DFT results

r²SCAN+rVV10 gives ZnO in the flat-layer P6_3/mmc-type hexagonal structure (planarity imposed), with Li on 16.7% and Al on 16.7% of cation sites (stress-free, one quasi-random Zn32Li8Al8O48 cell) a mean Zn charge state from Bader partitioning, positive for electron loss of 1.31 e, a mean Li charge state from Bader partitioning, positive for electron loss of 0.90 e, a mean Al charge state from Bader partitioning, positive for electron loss of 2.58 e and a mean O charge state from Bader partitioning, positive for electron loss of -1.45 e. r²SCAN+rVV10 gives ZnO in the flat-layer P6_3/mmc-type hexagonal structure (planarity imposed), with Li on 16.7% and Ga on 16.7% of cation sites (stress-free, one quasi-random Zn32Li8Ga8O48 cell) a mean Zn charge state from Bader partitioning, positive for electron loss of 1.31 e, a mean Li charge state from Bader partitioning, positive for electron loss of 0.90 e, a mean Ga charge state from Bader partitioning, positive for electron loss of 1.94 e and a mean O charge state from Bader partitioning, positive for electron loss of -1.34 e. r²SCAN+rVV10 gives zinc blende ZnO co-doped with 16.7% Na and 16.7% Y on the cation sites (stress-free, one quasi-random Zn32Na8Y8O48 cell) a mean Zn charge state from Bader partitioning, positive for electron loss of 1.26 e, a mean Y charge state from Bader partitioning, positive for electron loss of 2.14 e, a mean Na charge state from Bader partitioning, positive for electron loss of 0.85 e and a mean O charge state from Bader partitioning, positive for electron loss of -1.34 e. r²SCAN+rVV10 gives layered hexagonal phase of ZnO with lanthanum on 8.33% of the cation sites and a compensating cation-vacancy concentration of 4.17% of those sites, constrained to stay flat (stress-free, one quasi-random Zn42La4O48 cell) a mean Zn charge state from Bader partitioning, positive for electron loss of 1.30 e, a mean La charge state from Bader partitioning, positive for electron loss of 2.07 e and a mean O charge state from Bader partitioning, positive for electron loss of -1.31 e.